DFT results

PBEsol ΔSCF on r²SCAN+rVV10 geometries run on fluorinated α-Al2O3(1-102), with 8.2 terminal F and 8.2 bridging F per nm², surface Al atom (bonded to 5 O and F; 3.2 Å below the surface's top heavy atom; one of 10 alike) (remark: its lab check passed, but had no case like this; the surface is metastable, as it has a lower form; its calibration, in a metal, may not carry over) finished: Al 2p3/2 CEBE (vs. vacuum, calibrated to one measured line) = 84.14 eV